First-principles data

Crystal, System, Theory, Remark, Segregation energy from substitutional solution in the Al3Sc bulk (negative when the solute is bound) [eV]
molybdenum substituted for scandium at the symmetrical Σ11 (113)[1-10] tilt boundary in Al3Sc with the L1_2 structure, "on the most open Sc site of the GB, 1 solute/1.11 nm²", r2SCAN, not checked against measurements, 0.30